Computed values

Calculations on a cluster of 4 Ta atoms on the clean β-Mo2N(001) surface (lowest form found, unreacted with the surface) with PBEsol (remark: the same calculation in r2SCAN+rVV10 missed its lab check; rests on an intact structure that is metastable against reacting with the surface) yield an energy gain per atom on clustering of isolated adatoms (positive if clustering is favorable) of 0.69 eV, a ΔE for detaching one adatom to infinite separation on the surface of 1.54 eV, a formation energy per metal atom (reference: bulk metal) of 1.18 eV, a mean adsorption energy per atom relative to free atoms (positive = exothermic) of 7.75 eV and a reaction energy for dissociation into adsorbed fragments of 2 and 2 atoms of 1.89 eV.
Calculations on Ga-O bond breaking by HF(aq) plus H3O⁺(aq) in Ga2O3 modeled as a Ga(OH)2(H2O)-OGa(OH)2(H2O) cluster (3 further explicit waters, etchant at 1 mol/L, its parts already together, a path on which the metal first binds the new group) with ωB97M-V/SMD//B3LYP-D4 (remark: this method missed its lab check; includes the metal's uptake of water; the metal may hold too few waters; forms with a further bridge, which can be much lower, were left out) yield a ΔE_elec of the reactant complex vs. separated reactants of -135.7 kJ mol⁻¹, an E_el(TS1, Ga-F formation) − E_el(separated reactants) of -97.8 kJ mol⁻¹, a ΔE_el of the intermediate vs. separated reactants (scissile bond intact, new non-aqua ligand on the metal) of -182.9 kJ mol⁻¹, an electronic energy ΔE_el of the second TS (H transfer with rupture of the Ga–O bond) referenced to the infinitely separated reactants of -130.5 kJ mol⁻¹ and a ΔE_elec of the product complex vs. separated reactants of -144.0 kJ mol⁻¹.
Calculations on the aqueous oxidation of the Ga-Sb bond of GaCl2(H2O)-SbH2 (a cluster model of GaSb) by Br2 (3 further explicit waters, etchant at 1 mol/L, multistep oxidation) with ωB97M-V/C-PCM//B3LYP-D4 (remark: this method missed its lab check; the change with temperature is unreliable; rough, as its top isn't a saddle; B3LYP-D4 and ωB97M-V disagree, so the saddle may be misplaced; the metal has fewer neighbors than in many solids, so may react far more easily than its film; the metal may hold too few waters; ωB97M-V's barriers on metals are below measured ones) yield a log₁₀(k_TST/s⁻¹) per bond (80 °C, [etchant] = 1 M) of 6.1.
With PBEsol on HSE06 geometries, we obtain for a vacant Si site (Va_Si) in zircon-type hafnium orthosilicate (charge 0, spin 1, about C1 symmetry, nucleus: Si with 4 O at 1.62 to 1.64 Å, 3.08 Å from the atom with the most spin) (remark: a lower, rearranged state exists; the state is in doubt) a N↑ − N↓ in the atom's Voronoi cell of 0.000 electrons.
Calculations on In on Si's site next to interstitial F in diamond cubic Si (space group Fd-3m) (charge 0, C1 but nearly Cs symmetry, local vibrational mode: the only one, mainly a stretch of Si-F) with PBEsol at r2SCAN's lattice yield a harmonic mode frequency ω (64-site supercell, Brillouin zone sampled at one point) of 694 1/cm.
With a collision-limit estimate on PBE0-D3(BJ) with Lindemann falloff, we obtain for the gas-phase reaction CH3NCNCH3 → CH3NC + CH3N (remark: not checked against measurements; the products need a change of spin) a log10 of an upper bound on the rate constant in s⁻¹ at 300 °C, in 100 Pa of N2 of -13.2.
Calculations on the gas-phase reaction MoO2F2 + H2 → MoO2HF + HF with CCSD(T)//PBE0-D3(BJ) (remark: not checked against measurements) yield a ΔH‡ (298 K), one step, relative to separated reactants of 157.7 kJ mol⁻¹.
With r²SCAN, we obtain for a Ga atom (bonded to 4 O; 3.60 Å from the defect) at an O vacancy holding one H (charge +1; as H on metal; the missing O was bonded to 2 In and 1 Zn; nearest metals In at 2.0 Å, In at 2.2 Å, Zn at 2.6 Å, Ga at 3.4 Å and Ga at 3.6 Å) in amorphous InGaZnO4 (remark: not checked against measurements; a learned potential made the glass; includes a lasting rearrangement of the glass; without the cell's charged background, about 0.2 eV higher per unit of positive charge; with the core hole its sign may differ) a Ga 1s BE shift (initial state only) vs. mean Ga BE of the defect-free film of -0.24 eV and a defect-induced initial-state shift in the Ga 1s binding energy of the same atom of -0.19 eV.
With B2GP-PLYP-D3(BJ)//ωB97X-D3(BJ), we obtain for gaseous CI3 (name: triiodomethyl radical) an adiabatic ionization energy of 7.35 eV.
With r²SCAN, we obtain for the threading edge (a-type) dislocation in InN (space group P63mc) (Burgers vector 1/3⟨11-20⟩, line along [0001], glide plane (1-100), core structure: 5/7 ring, dipole array with cores 19 Å apart) (remark: this method missed its lab check; the cell has little or no gap, so it may not be converged) a ΔE_core per unit dislocation length, referenced to the core configuration most stable in r2SCAN of 0.012 eV/Å.
With harmonic transition-state theory on r2SCAN+rVV10//rev-vdW-DF2, we obtain for *Nb(CH3)3 → *Nb(CH3)2 + *CH3 on the Si-terminated (10-12) facet of NbSi2 (remark: the same calculation in rev-vdW-DF2 missed its lab check on barriers; the surface itself rearranges; an earlier saddle may be higher; only an estimate, as no saddle converged) a log10 k_fwd (s⁻¹) at 200 °C of 9.9, a log10 k_fwd (s⁻¹) at 300 °C of 10.5 and a log10 k_fwd (s⁻¹) at 400 °C of 11.0.
With harmonic transition-state theory on r2SCAN+rVV10//rev-vdW-DF2, we obtain for the reaction HCl* → Cl* + H* on Ru/Si-terminated CsCl-type RuSi(110) (remark: the same calculation in rev-vdW-DF2 missed its lab check on barriers) a log10 k_fwd (s⁻¹) at 200 °C of 11.7, a log10 k_fwd (s⁻¹) at 300 °C of 11.7, a log10 k_fwd (s⁻¹) at 400 °C of 11.8, a log10 k_b (s⁻¹ per site, unit coverages) at 300 °C of 5.6 and a log10 of the reaction probability per gas-surface collision at 300 °C of -0.2.